Calculated properties

| Formula | Case | Theory | Result |
|---|---|---|---|
| reaction Ir(EtCp)(chd)* + O* → Ir(cyclo[C(CHCH3)CHCHCHCH])(chd)* + OH* on Ir(211) | chd: 1,3-cyclohexadiene | rev-vdW-DF2 | transition-state C–H bond length for the bond being broken 1.44 Å; H-O separation at the saddle point for the nascent bond 1.15 Å; abs(ν_imag) at the TS, rigid slab 1164 1/cm; net Bader charge of the adsorbate at the transition state -0.63 e; ZPE(TS) − ZPE(reactant state) -0.18 eV |
| *CH2CH(C)O + *O → *CHCH(C)O + *OH on Mo(111) | - | rev-vdW-DF2 | transition-state C–H bond length for the bond being broken 1.46 Å; H-O separation at the saddle point for the nascent bond 1.20 Å; abs(ν_imag) at the TS, rigid slab 1397 1/cm; net Bader charge of the adsorbate at the transition state -2.90 e; ZPE(TS) − ZPE(reactant state) -0.13 eV |
| reaction Rh(acac)(CO)2* + O* → Rh(CH3C(O)CHC(CH2)O)(CO)2* + OH* on Rh(111) precovered with 5.1 O per nm² | 1.57 nm² cell, acac: acetylacetonate | rev-vdW-DF2 | transition-state C–H bond length for the bond being broken 1.47 Å; H-O separation at the saddle point for the nascent bond 1.15 Å; abs(ν_imag) at the TS, rigid slab 889 1/cm; net Bader charge of the adsorbate at the transition state -0.80 e; ZPE(TS) − ZPE(reactant state) -0.15 eV |
| *CH2CC + *O → *CHCC + *OH on Ru(0001) | - | rev-vdW-DF2 | transition-state C–H bond length for the bond being broken 1.45 Å; H-O separation at the saddle point for the nascent bond 1.20 Å; abs(ν_imag) at the TS, rigid slab 1479 1/cm; net Bader charge of the adsorbate at the transition state -1.41 e; ZPE(TS) − ZPE(reactant state) -0.17 eV |
| the reaction cod* + O* → cyclo[CH2CH2CHCHCH2CHCHCH]* + OH* on Cu(111) | cod: 1,5-cyclooctadiene | rev-vdW-DF2 | transition-state C–H bond length for the bond being broken 1.37 Å; H-O separation at the saddle point for the nascent bond 1.23 Å; abs(ν_imag) at the TS, rigid slab 1240 1/cm; net Bader charge of the adsorbate at the transition state -0.84 e; ZPE(TS) − ZPE(reactant state) -0.17 eV |
| the reaction HCOO* → CO2* + H* on Co(0001) | - | rev-vdW-DF2 | transition-state C–H bond length for the bond being broken 1.52 Å; abs(ν_imag) at the TS, rigid slab 663 1/cm; net Bader charge of the adsorbate at the transition state -0.93 e; ZPE(TS) − ZPE(reactant state) -0.18 eV |
| dissociation of adsorbed CCHCHC into adsorbed CCHCC and H on W(110) | - | rev-vdW-DF2 | transition-state C–H bond length for the bond being broken 1.41 Å; abs(ν_imag) at the TS, rigid slab 696 1/cm; net Bader charge of the adsorbate at the transition state -2.17 e; ZPE(TS) − ZPE(reactant state) -0.14 eV |